Simulation summary

Compound  Space group  Theory  Result
TaNbP<sub>2</sub>  P-6m2, hexagonal  DFT-PBEsol  density of states N(E) averaged over approximately E<sub>F</sub> ± 0.2 eV 0.187 states/eV per atom
Zn2N  R-3m  DFT (LDA)  formation enthalpy 0.03 eV atom⁻¹
In4TeSe2S  P3m1  HSE06@PBE  calculated smallest valence-to-conduction band gap at the same k-point 0.744 eV
Hf<sub>4</sub>MoN<sub>5</sub>  R-3m, rhombohedral  DFT-PBEsol  density ρ 13.25 g cm⁻³; mean nearest-neighbour distance 2.217 angstrom; a-axis lattice constant 3.162 angstrom; cell parameter along the c axis 38.21 angstrom; ⟨d<sub>NN</sub>⟩ (Hf site, 6-fold coordination) 2.232 angstrom